Computed values

Calculations on tetragonal Ni$_{8}$Si [#139] with PBEsol (remark: without LO-TO splitting) yield a top zone-centre optical mode of 319 1/cm.
Calculations on rhombohedral SnCd$_{4}$Te$_{5}$ [#166] with SevenNet-l3i5 (machine-learned potential) (remark: without LO-TO splitting) yield a top zone-centre optical mode of 117 1/cm.
Calculations on monoclinic Pt$_{8}$CoFe$_{2}$ [#12] with SevenNet-l3i5 (machine-learned potential) (remark: doubtful: it relaxed to a cell whose proportions differ from the given one's by over 8%; without LO-TO splitting) yield a top zone-centre optical mode of 240 1/cm.
With PET-MAD-S 1.6 (machine-learned potential), we obtain for Ca6STeSe4 [C2/m] (remark: without LO-TO splitting) a top zone-centre optical mode of 256 1/cm.
Calculations on orthorhombic NbKS$_{3}$ [#38] with vdW-DF3-opt1 (remark: without LO-TO splitting) yield a top zone-centre optical mode of 425 1/cm.
With PBEsol, we obtain for tetragonal Al$_{3}$Ru$_{2}$Nb [#123] (remark: without LO-TO splitting) a top zone-centre optical mode of 350 1/cm.
Calculations on AlB2-type hafnium diboride (+1% uniaxial strain along [0001]) with AM05 (remark: without LO-TO splitting) yield a top zone-centre optical mode of 847 1/cm.
Calculations on rhombohedral CH$_{6}$F$_{6}$N$_{3}$As [#166] (at 6 GPa) with rVV10 (remark: without LO-TO splitting) yield a top zone-centre optical mode of 3607 1/cm.
With HSE06+D3(BJ), we obtain for monoclinic C$_{10}$H$_{6}$O$_{6}$ [#15] (at 3 GPa) (remark: without LO-TO splitting) a top zone-centre optical mode of 3352 1/cm.
With PBEsol, we obtain for Pd6SbTe2 [I4mm] (remark: without LO-TO splitting) a top zone-centre optical mode of 213 1/cm.
Calculations on MgTi4Ag2Zn [R-3m] with PET-OMat-S (machine-learned potential) (remark: without LO-TO splitting) yield a top zone-centre optical mode of 284 1/cm.
Calculations on antiperovskite InLa$_{3}$N [#221] (+4.5% biaxial strain in the (001) plane, other dimensions held) with PBEsol (remark: without LO-TO splitting) yield a top zone-centre optical mode of 306 1/cm.
With PET-OMAD-S (machine-learned potential), we obtain for rhombohedral V$_{2}$Ti$_{2}$C$_{3}$ [#160] (remark: without LO-TO splitting) a top zone-centre optical mode of 780 1/cm.
With PBEsol, we obtain for tetragonal InPdAu$_{2}$ [#139] (remark: without LO-TO splitting) a top zone-centre optical mode of 152 1/cm.
With AM05, we obtain for cubic NiRb$_{3}$H$_{6}$ [#225] (remark: without LO-TO splitting) a top zone-centre optical mode of 1594 1/cm.
With PET-OMat-S (machine-learned potential), we obtain for NiRhAl2 [Fm-3m] (remark: without LO-TO splitting) a top zone-centre optical mode of 323 1/cm.
Calculations on rhombohedral Cu$_{2}$Pb$_{3}$SSe$_{4}$ [#160] with PET-OMat-S (machine-learned potential) (remark: without LO-TO splitting) yield a top zone-centre optical mode of 197 1/cm.
Calculations on hexagonal ZnHgS$_{2}$ [#186] with PBEsol (remark: without LO-TO splitting) yield a top zone-centre optical mode of 331 1/cm.
Calculations on CsGaCdCl6 [P312] with MACE-MPA-0 (machine-learned potential) (remark: without LO-TO splitting) yield a top zone-centre optical mode of 265 1/cm.
With SevenNet-l3i5 (machine-learned potential), we obtain for hexagonal Ag$_{3}$Ni [#194] (remark: without LO-TO splitting) a top zone-centre optical mode of 213 1/cm.
Calculations on tetragonal NiMo$_{2}$ [#140] with PET-OMat-S (machine-learned potential) (remark: without LO-TO splitting) yield a top zone-centre optical mode of 330 1/cm.
Calculations on rhombohedral Zn$_{5}$Cd$_{2}$Se$_{7}$ [#160] with MACE-MPA-0 (machine-learned potential) (remark: without LO-TO splitting) yield a top zone-centre optical mode of 223 1/cm.
Calculations on LiFeSe2 [I-42d] with MACE-MPA-0 (machine-learned potential) (remark: not the ground state; without LO-TO splitting) yield a top zone-centre optical mode of 288 1/cm.
With GAM, we obtain for ZnMg3CsPAs2 [Pmm2] (remark: without LO-TO splitting) a top zone-centre optical mode of 298 1/cm.
Calculations on orthorhombic SnIn$_{2}$Cu$_{3}$ [#38] with SevenNet-0 (machine-learned potential) (remark: without LO-TO splitting) yield a top zone-centre optical mode of 172 1/cm.
With PBEsol, we obtain for orthorhombic SnAu$_{3}$Cu$_{2}$ [#65] (remark: without LO-TO splitting) a top zone-centre optical mode of 160 1/cm.
With SevenNet-l3i5 (machine-learned potential), we obtain for IrPd2NiSi4 [Pm] (remark: without LO-TO splitting) a top zone-centre optical mode of 393 1/cm.
With MACE-MPA-0 (machine-learned potential), we obtain for IrCo2NiGa4 [R-3m] (remark: without LO-TO splitting) a top zone-centre optical mode of 214 1/cm.
Calculations on tetragonal AuPt$_{4}$CrP [#123] with HSE06 (remark: without LO-TO splitting) yield a top zone-centre optical mode of 349 1/cm.
Calculations on orthorhombic AlGa$_{3}$PSb$_{3}$ [#25] with PBEsol (remark: without LO-TO splitting) yield a top zone-centre optical mode of 369 1/cm.
Calculations on LaTiP2 [#166] with PET-MAD-S 1.6 (machine-learned potential) (remark: without LO-TO splitting) yield a top zone-centre optical mode of 322 1/cm.
With SevenNet-0 (machine-learned potential), we obtain for LuAl2Ga6 [P6/mmm] (remark: without LO-TO splitting) a top zone-centre optical mode of 175 1/cm.